- Ba₃Yb₂O₅Cl₂ (No. 139): DFT (r2SCAN) spacing between the uppermost valence band and the next one of like spin 0.02 eV
- EuCuSF (No. 129): DFT (r2SCAN) spacing between the uppermost valence band and the next one of like spin 0.00 eV, absolute energy difference between the majority- and minority-spin VBMs 1.57 eV
- Cd4MnTe5 (I-4): r2SCAN+rVV10 spacing between the uppermost valence band and the next one of like spin 0.00 eV
- O1-CoO₂: r2SCAN+U+rVV10 spacing between the uppermost valence band and the next one of like spin 0.39 eV
- K₂Co(NO₂)₂Cl₂ (No. 2): r2SCAN+U spacing between the uppermost valence band and the next one of like spin 0.58 eV
- Rb₃Re₂NCl₁₀ (No. 139): r2SCAN+rVV10 spacing between the uppermost valence band and the next one of like spin 0.00 eV
- sodium mercury nickel fluoride Na₂HgNiF₇ (No. 74): r2SCAN+U spacing between the uppermost valence band and the next one of like spin 0.00 eV
- K2MnGeBr6 (R-3): r2SCAN+U+rVV10 spacing between the uppermost valence band and the next one of like spin 0.29 eV
- zinc manganese selenide Zn₄MnSe₅ (No. 160): DFT (r2SCAN) spacing between the uppermost valence band and the next one of like spin 0.00 eV
- thallium silver neptunium selenide Tl₂Ag₂NpSe₄ (No. 12): r2SCAN+rVV10 spacing between the uppermost valence band and the next one of like spin 0.21 eV
- Mn₃(SeO₃)₃·H₂O (No. 2): r2SCAN+U spacing between the uppermost valence band and the next one of like spin 0.30 eV
- K2Cr2SnS6 (C2/m): DFT (r2SCAN) spacing between the uppermost valence band and the next one of like spin 0.00 eV
- nickelaustinite (CaNi(AsO₄)(OH)): r2SCAN+U spacing between the uppermost valence band and the next one of like spin 0.36 eV
- lithium strontium plutonium selenide LiSr₂PuSe₄ (No. 10): r2SCAN+rVV10 spacing between the uppermost valence band and the next one of like spin 0.00 eV
- manganese iridium sulfide Mn₂IrS₄ (No. 91): DFT (r2SCAN) spacing between the uppermost valence band and the next one of like spin 0.00 eV
- Li₂Fe(PO₄)₂ (No. 2): r2SCAN+U spacing between the uppermost valence band and the next one of like spin 0.04 eV